Computed values

HSE06 predicts that an iron-on-platinum substitution (12-fold site) in TiPt2CuAl2 in P2/m, monoclinic (1 in 12) has a DOS within ~0.4 eV of EF of 0.274 states/eV per atom, a spin polarization near the Fermi level of -4.98 % and a highest spin magnetic moment among all atomic sites of 3.342 μB.
r²SCAN predicts that a niobium-on-tantalum substitution in Mg3TaPd4 in P4/mmm, tetragonal (1 in 4) has a DOS within ~0.4 eV of EF of 0.404 states/eV per atom.
HSE12s predicts that Sc6OsTe2 in P-62m, hexagonal has a DOS within ~0.4 eV of EF of 0.715 states/eV per atom.
r2SCAN+SOC gives a neutral Si vacancy (next to 6 Ir and 3 Ti) in TiIrSi in P31m (27-atom cell) (remark: doubtful: the average over energy may be far from the value at the Fermi level itself, and can even change the other way) a DOS within ~0.4 eV of EF of 0.576 states/eV per atom.
r2SCAN+rVV10+SOC predicts that Ba4Sn2Bi5 in P2/m has a DOS within ~0.4 eV of EF of 0.447 states/eV per atom.
HSE06 gives ScHf2ZrN4 in P2/m, monoclinic a DOS within ~0.4 eV of EF of 0.243 states/eV per atom.
r2SCAN+rVV10 predicts that a neutral nickel-on-aluminum antisite defect (next to 4 Al, 4 Nb and 4 Ni) in NbMoNi2Al4 in P-4m2, tetragonal (32-atom cell) has a DOS within ~0.4 eV of EF of 0.761 states/eV per atom.
HSE06 predicts that Au2Cu2SnSb in I4mm, tetragonal has a DOS within ~0.4 eV of EF of 0.272 states/eV per atom.
r2SCAN+rVV10 gives a neutral N interstitial in YTi2Al4 in I4/mmm (28-atom cell) a DOS within ~0.4 eV of EF of 0.722 states/eV per atom.
MS2 predicts that HfZrTi2N4 in P4/mmm, tetragonal has a DOS within ~0.4 eV of EF of 0.429 states/eV per atom.
HSE06 gives Zr2Si (dizirconium silicide) in I4/mcm, tetragonal a DOS within ~0.4 eV of EF of 0.402 states/eV per atom.
r²SCAN predicts that a bismuth-on-molybdenum substitution (site 2 of 2) in ZrWMo2S8 in P3m1, trigonal (1 in 8) has a DOS within ~0.4 eV of EF of 0.199 states/eV per atom.
r2SCAN+D3(BJ) predicts that a neutral missing sulfur atom in V2S in P4/nmm, tetragonal (24-atom cell) has a DOS within ~0.4 eV of EF of 0.714 states/eV per atom.
r²SCAN gives Zn substituting for Al (site 1 of 7) in MoAl4 in Cm (1 in 24) a DOS within ~0.4 eV of EF of 0.377 states/eV per atom.
r²SCAN predicts that Nb substituting for Al in Heusler TiCo2Al in Fm-3m (25% Nb) has a DOS within ~0.4 eV of EF of 0.399 states/eV per atom, a spin polarization near the Fermi level of 87.07 %, a total magnetic moment per cell of 5.98 μB and a highest spin magnetic moment among all atomic sites of 1.114 μB.
PBEsol predicts that a hafnium-on-calcium substitution in Ca2Pd4Ge3Si in C222, orthorhombic (1 in 6) has a DOS within ~0.4 eV of EF of 0.472 states/eV per atom.
rev-vdW-DF2 predicts that I substituting for Se (next to 3 Nb) in NbMoS2Se2 in P3m1 (1 in 8) has a DOS within ~0.4 eV of EF of 0.317 states/eV per atom.
optB88-vdW gives Ca2PdAu in P4/mmm, tetragonal a DOS within ~0.4 eV of EF of 0.439 states/eV per atom.
OFR2 predicts that BaNiGe3 in Fmm2, orthorhombic has a DOS within ~0.4 eV of EF of 0.386 states/eV per atom.
PBEsol gives an iron-on-arsenic substitution in Cu3AsS4 in Pmn21, orthorhombic (1 in 4) a DOS within ~0.4 eV of EF of 0.304 states/eV per atom, a spin polarization near the Fermi level of 17.83 %, a total magnetic moment per cell of 3.004 μB and a highest spin magnetic moment among all atomic sites of 2.502 μB.
SCAN+rVV10 predicts that a neutral missing magnesium atom in MgScNi4 in F-43m, cubic (24-atom cell) has a DOS within ~0.4 eV of EF of 0.822 states/eV per atom.
r2SCAN+D3(BJ) predicts that CaRu2C2 in I4/mmm, tetragonal has a DOS within ~0.4 eV of EF of 0.371 states/eV per atom.
PBEsol gives a neutral yttrium-on-nickel antisite defect in YNi2Zn3 in P6/mmm, hexagonal (36-atom cell) a DOS within ~0.4 eV of EF of 0.557 states/eV per atom.
r2SCAN+D3(BJ) gives an arsenic-on-tellurium substitution (site 2 of 2) in Pt2S2SeTe in P3m1, trigonal (1 in 6) a DOS within ~0.4 eV of EF of 0.173 states/eV per atom.
PBEsol predicts that Sc2C (discandium carbide) in P-3m1, trigonal has a DOS within ~0.4 eV of EF of 0.825 states/eV per atom.
PBEsol gives neutral hydrogen in an interstitial position in SrTcO3 in Imma, orthorhombic (30-atom cell) a DOS within ~0.4 eV of EF of 0.584 states/eV per atom.
vdW-DF-cx gives ScZrRuGa in P4mm, tetragonal a DOS within ~0.4 eV of EF of 0.430 states/eV per atom.
r²SCAN gives Sc2Co3Si in P63/mmc, hexagonal a DOS within ~0.4 eV of EF of 0.923 states/eV per atom.
r²SCAN predicts that a neutral Y vacancy (next to 4 S and 2 Te) in Y3Te2S2 in P-1 (35-atom cell) has a DOS within ~0.4 eV of EF of 0.175 states/eV per atom.
HISS predicts that LaYAgZn in F-43m, cubic has a DOS within ~0.4 eV of EF of 0.675 states/eV per atom.
MS-PBEl gives Ca2ScAg3 in P4/mmm, tetragonal a DOS within ~0.4 eV of EF of 0.684 states/eV per atom.
r²SCAN predicts that neutral boron in an interstitial position in Sc4Sb3Te in Cmmm, orthorhombic (32-atom cell) has a DOS within ~0.4 eV of EF of 0.376 states/eV per atom.